Simulation summary

Within r²SCAN+rVV10, monoclinic UV<sub>2</sub>Se<sub>6</sub> (C2/m) is found to have a spin polarisation of the current of 100 %.
Cs2NaNiCl6 (P-3m1) was studied in r²SCAN+U+rVV10, where its spin polarisation of the current equals 100 %.
orthorhombic Ba<sub>4</sub>GaSn<sub>3</sub> (Pmm2) was studied in r2SCAN, where its spin polarisation of the current equals 2 %.
Within r2SCAN, tetragonal Ba<sub>5</sub>Ca (P4/mmm) is found to have a spin polarisation of the current of 25 %.